| Formula | Symmetry | Method | Result |
|---|---|---|---|
| BaPt(SO4)2 | C2/m | r2SCAN | mean Bader basin volume (Ba) 24.6 Å³; mean Bader basin volume (Pt) 23.3 Å³; mean Bader basin volume (S) 3.6 Å³; mean Bader basin volume (O) 15.7 Å³ |
| K2CePuO6 | Fm-3m | HSE06 | calculated band gap 2.42 eV |
| C7H10O4S2 | Cc | HSE06 | calculated band gap 4.36 eV |
| Ba2CrN3 | P-1 | r2SCAN | elastic constant (C24) -2.2 GPa; elastic constant (C25) 6.3 GPa; elastic constant (C26) 8.6 GPa; elastic constant (C34) 15.1 GPa; elastic constant (C35) -7.9 GPa; elastic constant (C36) 0.9 GPa |